Calculated properties

Formula & Case & Functional & Remark & Vertical level above valence band of monolayer WSe2 (charge 0 to -1) [eV] & Relaxation energy after the vertical transition (charge 0 to -1) [eV] & Vertical level above valence band of monolayer WSe2 (charge -1 to 0) [eV] & Relaxation energy after the vertical transition (charge -1 to 0) [eV] & Mass-weighted displacement ΔQ between the charge states (0/-1) [amu^½ Å] \\
\hline
interstitial hydrogen close to the interface of a-HfO$_2$ on 1L WSe$_2$ & 0.4 Å on the monolayer WSe$_2$ side of interface 2, bonded to 1 oxygen at charge +1 but to 1 hafnium at charge -1 & HSE06+D3(BJ) & one site in one model; a metastable level; this method missed its lab check; includes rebonding & 1.54 & 0.80 & -0.22 & 0.96 & 6.6 \\